| Crystal | Symmetry | Case | measured | Method | Remark | Result |
|---|---|---|---|---|---|---|
| PtNO2F6 | Cmmm | at 2 GPa | - | r2SCAN+D3(BJ) | - | reflectance at 589 nm 14.81 %; real part of the complex refractive index at 589 nm 2.151; k (589 nm) 0.413; real part of the complex refractive index at 193 nm 2.166; k (193 nm) 0.741 |
| TiIr | Pm-3m | at 12 GPa | - | v2-sregTM | - | reflectance at 589 nm 43.47 %; real part of the complex refractive index at 589 nm 3.641; k (589 nm) 2.055; real part of the complex refractive index at 193 nm 1.104; k (193 nm) 2.639 |
| In4Al2NAs5 | P3m1 | at 3 GPa | - | r²SCAN | - | reflectance at 589 nm 29.58 %; real part of the complex refractive index at 589 nm 3.349; k (589 nm) 0.330; real part of the complex refractive index at 193 nm 1.477; k (193 nm) 2.514 |
| Co4AuSn5 | P4/mmm | at the lattice parameters of Co4AuGa5 | - | r²SCAN | - | reflectance at 589 nm 54.48 %; real part of the complex refractive index at 589 nm 2.417; k (589 nm) 3.093; real part of the complex refractive index at 193 nm 2.439; k (193 nm) 2.313 |
| ScNiAl2 | Cmcm | +3.6% uniaxial strain along [100] | - | N12 | - | reflectance at 589 nm 54.81 %; real part of the complex refractive index at 589 nm 2.925; k (589 nm) 3.239; real part of the complex refractive index at 193 nm 1.033; k (193 nm) 2.425 |
| Ti5Mo4Al | P4/mmm | - | - | r²SCAN | - | reflectance at 589 nm 52.11 %; real part of the complex refractive index at 589 nm 3.153; k (589 nm) 3.014; real part of the complex refractive index at 193 nm 1.051; k (193 nm) 2.550 |
| In2AlP3 | Cmcm | - | - | GGA-PBEsol | - | reflectance at 589 nm 50.30 %; real part of the complex refractive index at 589 nm 5.126; k (589 nm) 1.931; real part of the complex refractive index at 193 nm 1.119; k (193 nm) 2.478 |
| TiMn4Al | F-43m | - | - | r²SCAN | doubtful: two programs disagree under PBEsol | reflectance at 589 nm 68.25 %; k (589 nm) 4.881; k (193 nm) 2.344 |
| FeCo4In5 | P4/mmm | - | - | r²SCAN | - | reflectance at 589 nm 46.33 %; real part of the complex refractive index at 589 nm 2.646; k (589 nm) 2.535; real part of the complex refractive index at 193 nm 1.252; k (193 nm) 2.766 |
| YZn2O6 | P-31m | - | - | r²SCAN | doubtful: two programs disagree under PBEsol | reflectance at 589 nm 58.94 %; real part of the complex refractive index at 589 nm 1.368; real part of the complex refractive index at 193 nm 1.482 |
| PbTe | P6_3/mmc | - | PbTe (Fm-3m): refractive index = 5.48 (at 18520 nm) | GGA-PBEsol | - | reflectance at 589 nm 62.92 %; real part of the complex refractive index at 589 nm 4.921; k (589 nm) 4.246; real part of the complex refractive index at 193 nm 0.535; k (193 nm) 1.927 |
| A15 Mo3Si | Pm-3n | biaxially strained by -1.5% in the (001) plane | - | r²SCAN | - | reflectance at 589 nm 58.19 %; real part of the complex refractive index at 589 nm 4.388; k (589 nm) 3.599; real part of the complex refractive index at 193 nm 1.804; k (193 nm) 2.636 |
| Al4B2N2As3P | P1 | at 5 GPa | - | GGA-PBEsol | - | reflectance at 589 nm 33.31 %; real part of the complex refractive index at 589 nm 3.708; k (589 nm) 0.278; real part of the complex refractive index at 193 nm 2.030; k (193 nm) 2.717 |
| InB4P3N2 | R3m | - | - | rev-vdW-DF2 | - | reflectance at 589 nm 30.09 %; real part of the complex refractive index at 589 nm 2.126; k (589 nm) 1.546; real part of the complex refractive index at 193 nm 2.470; k (193 nm) 2.092 |
| Ba2YZrO6 | C2/m | biaxially strained by +2.25% in the (010) plane | - | GGA-PBEsol | - | reflectance at 589 nm 7.773 %; real part of the complex refractive index at 589 nm 1.771; k (589 nm) 0.056; real part of the complex refractive index at 193 nm 2.499; k (193 nm) 1.164 |
| cubic antiperovskite Ca3GeO | Pm-3m | at 3 GPa | - | GGA-PBEsol | - | reflectance at 589 nm 37.27 %; real part of the complex refractive index at 589 nm 3.289; k (589 nm) 1.606; real part of the complex refractive index at 193 nm 1.141; k (193 nm) 1.415 |
| CoNi7 | Fm-3m | -1.5% biaxial strain in the (001) plane | - | GGA-PBEsol | - | reflectance at 589 nm 68.79 %; real part of the complex refractive index at 589 nm 2.435; k (589 nm) 4.405; real part of the complex refractive index at 193 nm 1.086; k (193 nm) 2.205 |
| Pd2In3 | P-3m1 | biaxially strained by +1.2% in the (0001) plane | - | r²SCAN | - | reflectance at 589 nm 57.51 %; real part of the complex refractive index at 589 nm 2.963; k (589 nm) 3.491; real part of the complex refractive index at 193 nm 1.214; k (193 nm) 1.830 |
| Cu6SnO8 | Fm-3m | - | - | r²SCAN | - | reflectance at 589 nm 19.01 %; real part of the complex refractive index at 589 nm 2.393; k (589 nm) 0.555; real part of the complex refractive index at 193 nm 1.423; k (193 nm) 1.171 |
| VPt | Pm-3m | - | - | WC | - | reflectance at 589 nm 57.34 %; k (589 nm) 2.819; real part of the complex refractive index at 193 nm 1.306; k (193 nm) 1.774 |
| PdAg2Zn2 | R-3m | - | - | r²SCAN | - | reflectance at 589 nm 77.79 %; real part of the complex refractive index at 589 nm 1.109; k (589 nm) 3.941; real part of the complex refractive index at 193 nm 1.223; k (193 nm) 1.467 |
| ZrIrCuAl | F-43m | - | - | r²SCAN | - | reflectance at 589 nm 44.87 %; real part of the complex refractive index at 589 nm 4.237; k (589 nm) 1.821; real part of the complex refractive index at 193 nm 1.982; k (193 nm) 2.383 |
| GeSn8C | Cm | - | - | GGA-PBEsol | - | reflectance at 589 nm 47.55 %; real part of the complex refractive index at 589 nm 4.240; k (589 nm) 2.208; real part of the complex refractive index at 193 nm 0.668; k (193 nm) 2.062 |
| Ti2TaVN2 | P4mm | biaxially strained by -1% in the (100) plane | - | GGA-PBEsol | - | reflectance at 589 nm 54.61 %; real part of the complex refractive index at 589 nm 2.833; k (589 nm) 3.205; real part of the complex refractive index at 193 nm 1.585; k (193 nm) 2.289 |
| FeAu3F7 | Cmmm | - | - | r²SCAN | - | reflectance at 589 nm 8.716 %; real part of the complex refractive index at 589 nm 1.829; k (589 nm) 0.108; real part of the complex refractive index at 193 nm 1.696 |
| rock-salt YN | - | uniaxial strain ∥ [001]: -0.75% | - | GGA-PBEsol | - | reflectance at 589 nm 28.42 %; real part of the complex refractive index at 589 nm 2.830; k (589 nm) 1.070; real part of the complex refractive index at 193 nm 2.513; k (193 nm) 1.267 |
| antiperovskite Sc3InN | Pm-3m | +1.5% uniaxial strain along [001], other dimensions held | - | AM05 | - | reflectance at 589 nm 53.37 %; real part of the complex refractive index at 589 nm 4.142; k (589 nm) 3.015; real part of the complex refractive index at 193 nm 1.006; k (193 nm) 2.016 |
| Ir7Hg | Fm-3m | biaxially strained by -1.5% in the (111) plane | - | LDA | - | reflectance at 589 nm 76.17 %; real part of the complex refractive index at 589 nm 2.357; k (589 nm) 5.318; real part of the complex refractive index at 193 nm 1.252; k (193 nm) 1.760 |
| Sc2Zr3N4 | P-3m1 | - | - | rSCAN | - | reflectance at 589 nm 39.42 %; real part of the complex refractive index at 589 nm 1.586; k (589 nm) 1.945; real part of the complex refractive index at 193 nm 2.232; k (193 nm) 1.641 |
| Pd7AuIn4 | P-6m2 | - | - | GGA-PBEsol | - | reflectance at 589 nm 57.38 %; real part of the complex refractive index at 589 nm 1.672; k (589 nm) 2.924; real part of the complex refractive index at 193 nm 1.589; k (193 nm) 1.679 |
| Nb7Pb | I4/mmm | - | - | r²SCAN | - | reflectance at 589 nm 58.97 %; real part of the complex refractive index at 589 nm 3.019; k (589 nm) 3.644; real part of the complex refractive index at 193 nm 1.158; k (193 nm) 2.751 |
| Sc5IrIn4 | P4/mmm | biaxially strained by +1% in the (001) plane, cell otherwise fixed | - | r²SCAN | - | reflectance at 589 nm 51.58 %; real part of the complex refractive index at 589 nm 3.237; k (589 nm) 2.965; real part of the complex refractive index at 193 nm 0.814; k (193 nm) 2.313 |